DFT results

C at the Rh(111)/3C-SiC(111) coincidence interface with Si-terminated SiC, A = 0.75 nm² per solute, coincidence lattice of 4:3 surface meshes, azimuthal rotation 30°, SiC strained by 0.7% and 0.7% by r²SCAN (remark: not checked against measurements; an idealized interface, with no sites tried inside the SiC; the conductor would break within itself first; includes a transfer of charge that parted faces wouldn't have) → E<sub>seg</sub>,FS (interstitial site in bulk Rh, solute on the SiC fracture surface, negative if favourable) -0.39 eV
carbon at the coincidence-lattice interface between the (111) face of Rh and the (001) face of TiN, A = 1.00 nm² per solute, coincidence lattice of 16:11 surface meshes, azimuthal rotation 4.3°, TiN strained by 2.4% and -0.8% by r²SCAN (remark: not checked against measurements; an idealized interface, with no sites tried inside the TiN; the host has moments that may be an artifact) → E<sub>FS</sub>^seg, bulk Rh interstitial site to Rh fracture surface (negative if bound) -0.79 eV
N at the Σ5 (001) twist grain boundary in fcc Rh, A = 0.72 nm² per solute by r²SCAN (remark: not checked against measurements) → surface segregation energy from an interstitial site in bulk Rh, solute at its most stable site on either fracture surface (negative if bound) -2.35 eV
B at the coincidence interface of Rh(111) with bcc Ta(110), one impurity atom per 0.75 nm², near-coincidence match of 6:5 surface cells, in-plane rotation 19.5°, misfit accommodated by straining the tantalum -0.4% and -2.4% by r²SCAN (remark: not checked against measurements; an idealized interface, with no sites tried inside the Ta; the host has moments that may be an artifact; the conductor would break within itself first) → E<sub>FS</sub>^seg, bulk Rh interstitial site to Rh fracture surface (negative if bound) -0.33 eV
O at the Rh(111)/TaN(0001) coincidence interface with N-terminated WC-type TaN, A = 1.00 nm² per solute, coincidence lattice of 16:13 surface meshes, azimuthal rotation 13.9°, TaN strained by 1.5% and 1.5% by r²SCAN (remark: not checked against measurements; an idealized interface, with no sites tried inside the TaN; the fracture surfaces are metastable; the host has moments that may be an artifact) → E<sub>seg</sub>,FS (interstitial site in bulk Rh, solute on the TaN fracture surface, negative if favourable) -4.59 eV
interfacial O in coherently matched Rh(111)/Ru(0001), one impurity atom per 0.75 nm², near-coincidence match of 1:1 surface cells, in-plane rotation 0°, misfit accommodated by straining the ruthenium -0.6% and -0.6% by r²SCAN (remark: not checked against measurements; an idealized interface, with no sites tried inside the Ru; the host has moments that may be an artifact; the conductor would break within itself first) → free-surface segregation energy from an interstitial site in bulk Rh (negative if bound) (solute on the Ru fracture surface) -4.08 eV
H impurity at the coincidence-matched Rh(111)/bilayer-graphene heterointerface, 1 solute atom/0.81 nm², supercell matching 13:16 surface cells, rotation θ = 13.9°, ε(graphene) = -1.6%, -1.6% by r2SCAN+rVV10 (remark: not checked against measurements; an idealized interface, with no sites tried inside the graphene; the host has moments that may be an artifact) → E<sub>FS</sub>^seg, bulk Rh interstitial site to Rh fracture surface (negative if bound) -0.87 eV
O at the coincidence interface of Rh(111) with β-Si3N4(0001), one solute atom per 1.56 nm², matched at 25:3 surface cells, rotated by 30°, Si3N4 strained by 2% and 2% by r²SCAN (remark: not checked against measurements; an idealized interface, with no sites tried inside the Si3N4; the host has moments that may be an artifact; includes a transfer of charge that parted faces wouldn't have) → E<sub>seg</sub>,FS (interstitial site in bulk Rh, solute on the Si<sub>3</sub>N<sub>4</sub> fracture surface, negative if favourable) -2.01 eV